## silicon-I, Pt_{Si}, charge -1, spin 1/2, about C1 symmetry, nucleus: Pt with 4 Si at 2.31 to 2.34 Å, part of the defect and with the most spin
HSE results
remark: not the lowest state that a search found; the ground state is unsure
net spin within the atom's Voronoi cell: 0.237 electrons
s-orbital spin population in the atom's PAW sphere: -0.001 electrons
integrated p spin density inside the atomic PAW sphere: 0.026 electrons
integrated d spin density inside the atomic PAW sphere: 0.080 electrons

## 4H-SiC (P63mc), O on C's site next to interstitial H, 4H polytype, charge 0, spin 1/2, on the quasi-cubic site of C, about C1 symmetry, nucleus: C with 4 Si at 1.88 to 1.89 Å, 4.66 Å from the atom with the most spin
HSE results
remark: this charge is never the stable one
net spin within the atom's Voronoi cell: 0.015 electrons
s-orbital spin population in the atom's PAW sphere: 0.002 electrons
integrated p spin density inside the atomic PAW sphere: 0.006 electrons

## monoclinic hafnium oxide (#14), Fe_{i}, charge -1, spin 1/2, about C1 symmetry, nucleus: Hf with 7 O at 2.04 to 2.25 Å, 4.43 Å from the atom with the most spin
PBEsol on HSE06 geometries results
net spin within the atom's Voronoi cell: 0.008 electrons

## α-quartz SiO2 (P3221), Pt on Si's site, charge +1, spin 1/2, about C2 symmetry, nucleus: Pt with 4 O at 1.83 to 1.89 Å, part of the defect and with the most spin
r2SCAN on HSE06 geometries results
remark: the ground state is unsure
net spin within the atom's Voronoi cell: 0.424 electrons